Calculated properties

VMnFeIr (space group F-43m, no. 216) by r²SCAN -> L* (CIELAB colour) 83, CIELAB a* (+ red, − green) 4, CIELAB b* (+ yellow, − blue) -3, colour coordinate C* (CIELAB) 5
Na₂CaLaF₈ (space group Pmmm, no. 47) by r²SCAN -> abs(CQ) for Ca 1.20 MHz, highest zero-field quadrupole resonance frequency of the Ca nuclei 0.255 MHz, EFG Vzz (La) 7.65 ×10²¹ V/m², asymmetry parameter η of the La EFG tensor 0.05, abs(CQ) for La 38.1 MHz, highest zero-field quadrupole resonance frequency of the La nuclei 8.17 MHz
Rh₂ZnGe (space group Fm-3m, no. 225) by r²SCAN -> mean Bader charge on rhodium atoms -0.49 e, mean Bader charge on zinc atoms 0.55 e, mean Bader charge on germanium atoms 0.43 e
BaMg₁₁Zn (space group C2/m, no. 12) by r²SCAN -> absorption cross section per unit volume of a small sphere in water from 400 to 700 nm 9.7 μm²/μm³, absorption cross section per unit volume of a small sphere in water from 700 to 1350 nm 2.4 μm²/μm³
LaYRu₂Si₄ (space group Pm, no. 6) by r²SCAN -> bare Drude plasma energy 3.49 eV, smallest principal Drude plasma energy ħω_p 2.77 eV, ħω of the lowest plasmon 16.30 eV, absorptance averaged over the solar spectrum in the opaque limit 52 %, luminous transmittance T_lum for a 10 nm thin film 30 %, spectral extent of optical hyperbolicity 0.00 eV
ordered RbI₀.₂₅Br₀.₇₅ (space group Cmmm, no. 65) by r2SCAN+rVV10 -> calculated bandgap 4.45 eV
Y₅Rh₃ (space group P-1, no. 2) by r²SCAN -> atomic volume 24.3 Å^3/atom
FePd₂Pt₃ (space group Cmmm, no. 65) by r²SCAN -> mean Bader charge on iron atoms 0.98 e, mean Bader charge on palladium atoms 0.06 e, mean Bader charge on platinum atoms -0.37 e
DyNiSb (space group F-43m, no. 216) by r²SCAN (remark: 4f levels left out) -> energy above hull (E_hull) 0.0 meV atom⁻¹, crystallographic density Dx 9.07 g/cm³, formation energy with SOC -1.014 eV per atom
Sr₂BiCrO₆ (space group C2/m, no. 12) by r2SCAN+U -> bulk modulus B0 150 GPa
Tl₂Ba₂AgO₆ (space group C2/m, no. 12) by r²SCAN -> absorption cross section per unit volume of a small sphere in water from 400 to 700 nm 5.3 μm²/μm³, absorption cross section per unit volume of a small sphere in water from 700 to 1350 nm 18 μm²/μm³
Sr3CoPtO6 (space group C2/c) by r2SCAN+U -> effective mass of electrons 4.10 mₑ